Calculated properties

Formula & Symmetry & System & Method & Remark & Result \\
\hline
the reaction Si2H6* + Cl* → SiH3SiH2* + HCl* on Ni/Si-terminated NiSi(111) precovered with 6.9 Cl per nm² & - & 1.16 nm² cell & rev-vdW-DF2 & the surface itself rearranges & silicon-hydrogen distance in the activated complex (bond being broken) 1.97 Å; hydrogen-chlorine distance in the activated complex (bond being formed) 1.57 Å; magnitude of the TS imaginary frequency with the slab atoms held fixed 768 cm⁻¹; q_Bader(ads) at the TS -0.20 e; zero-point energy contribution to the forward activation barrier -0.12 eV \\
cubic diamond (C) & - & B-Ge pair (B_C–Ge_C), charge 0, spin 1/2, about C3v symmetry, nucleus: C with 4 C at 1.52 to 1.56 Å, 4.23 Å from the atom with the most spin, mean of 3 alike & PBEsol on HSE06 geometries & - & isotropic HFCC for ¹³C 5.04 MHz; dipolar ¹³C hyperfine coupling constant T (A∥ = a_iso + 2T) 2.53 MHz; atomic spin population (Voronoi partitioning) 0.018 electrons \\
SiH2I(a) → SiH2(a) + I(a) on the Si-terminated (110) face of Mo5Si3 & - & - & harmonic transition-state theory on rev-vdW-DF2 & this method missed its lab check on barriers & log10(k_1/s⁻¹), forward step, T = 200 °C 8.2; log10(k_1/s⁻¹), forward step, T = 300 °C 9.0; log10(k_1/s⁻¹), forward step, T = 400 °C 9.5; log10(k_rev/s⁻¹) at 300 °C, per site at unit coverages 4.5 \\
isolated Nb adatom on an α-Al2O3(0001) slab hydroxylated to 15.3 bridging OH per nm² & - & unreacted with the surface & HSE06+D3(BJ)//r2SCAN+rVV10 & the same calculation in r2SCAN+rVV10 missed its lab check; rests on an intact structure that is metastable against reacting with the surface & atomic binding energy to the surface, referenced to the atom in vacuum (positive if bound) 1.56 eV \\
amorphous phase of InGaZnO4 (3 K/ps quench) & - & O atom (of those within 4 Å) whose 1s level changes most at an O vacancy (charge 0) & LAK with a full core hole on r2SCAN geometries & such values missed their lab check; a learned potential made the glass; some sites may ionize in a larger cell; some sites include a lasting rearrangement of the glass & O K-edge XANES onset energy shift with respect to the same atom in the defect-free host, averaged over the 5 sites where the absorber is bonded to 1 In and 2 Ga -0.31 eV; averaged shift in the absorption threshold energy of the O K edge relative to the same atom without the defect, 6 sites bonded to 1 In, 1 Ga and 1 Zn -0.44 eV; ⟨ΔE_centroid⟩ (O K-edge XAS, same atom with defect minus without, mean over 31 sites) -0.04 eV; shift in the centre of gravity of the O K-edge absorption with respect to the same atom in the absence of the defect, minimum across 31 sites -0.41 eV; ΔE_centroid (O K-edge XAS, same atom with defect minus without, max over 31 sites) 0.37 eV \\
transition state for the gas-phase protolysis reaction Ta(CH3O)I4 + CH3OH → Ta(CH3O)2I3 + HI & - & on the singlet surface & ωB97X-D3(BJ) & - & magnitude of the imaginary wavenumber 648 cm⁻¹; total Hirshfeld charge of the reactant 1 fragment 0.01 e \\
Al(N(CH3)2)2(EtCp) adsorbed on Al-terminated NiAl(100) & - & - & rev-vdW-DF2 & this method missed its lab check; an adsorbate's ring lies on the surface, and has nearly left its metal; some starts fell apart, so it may be short-lived & adsorption energy, with more negative values meaning stronger binding -4.28 eV; formation energy relative to Al(s), CH4(g), NH3(g) and H2(g) 6.04 eV \\
the reaction Ru(cymene)(tmm)* + O* → Ru(CH2C(CH)CH2)(cymene)* + OH* on Ru(0001) precovered with 7.5 O per nm² & - & 1.59 nm² cell, cymene: p-cymene, tmm: trimethylenemethane & rev-vdW-DF2 & this method missed its lab check on clean surfaces' barriers & activation energy E_a (reference: reactants adsorbed separately) 0.86 eV \\
hydroxylated β-Ga2O3(010) surface (5.8 terminal OH nm⁻², 5.8 bridging OH nm⁻²) & - & reaction OH* + NH3 → NH2* + H2O (surface group's replacement), cell cross-section 1.37 nm² parallel to the surface & transition-state theory on HSE06-D3(BJ)//r2SCAN+rVV10 & not checked against measurements; the barrier may be largely the molecule's release from another site; the products lie above the transition state & log10 r (r in s⁻¹ per free site), from the gas phase at 1 Torr and 200 °C 2.4; log10 r (r in s⁻¹ per free site), from the gas phase at 1 Torr and 300 °C 2.4; log10 r (r in s⁻¹ per free site), from the gas phase at 1 Torr and 400 °C 2.4; common logarithm of the rate constant in s⁻¹ for the adsorbed reactant to cross the barrier at 100 °C 0.3; common logarithm of the rate constant in s⁻¹ for the adsorbed reactant to cross the barrier at 200 °C 3.0; common logarithm of the rate constant in s⁻¹ for the adsorbed reactant to cross the barrier at 300 °C 4.7 \\
a Si vacancy with added 2 H near the interface of Si2N2O on Si(001) & - & 3.5 Å into the Si from interface 1 & TASK & one site in one model; includes a wider rearrangement of the stack; an unsure charge correction; a broken-symmetry spin state; the same calculation in HSE06 missed its lab check & thermodynamic charge-state transition energy (+1/0) from the top of the silicon valence band 0.67 eV \\
rutile O2Sn & P4_2/mnm & Tc dopant on a Sn site, minimum-energy configuration at every charge state & HSE06 & the supercell may bias an open shell's anisotropy; not checked against measurements & P_min (q = +2, E_F at VBM), lowest principal value of the elastic dipole tensor P_ij (P > 0 for expansion) -10.8 eV; middle of the three eigenvalues of the elastic dipole P, charge state q = +2, Fermi level pinned at the VBM, P > 0 for expansion -6.0 eV; maximum principal elastic dipole, charge +2, E_F − E_VBM = 0 (positive for expansion) -4.0 eV \\
O2Si & P3_121 & (01-11)-oriented surface, α-quartz structure, 16.7 Å slab, relaxed in the 1×1 cell, cut between atomic planes 0.94 Å apart, with O outermost on both sides, for the outermost O atom & r2SCAN & the slab may have begun to change phase, so it may depend on the thickness; the clean faces are a reconstruction, which may need heat to form; may depend on the slab's thickness; the indices depend on the axes' setting, which may be turned 180° about c from the usual one & outward displacement from the ideal bulk position -0.14 Å; in-plane displacement from the bulk position 2.57 Å; Bader charge -1.60 e; minimum O-Si distance 1.672 Å \\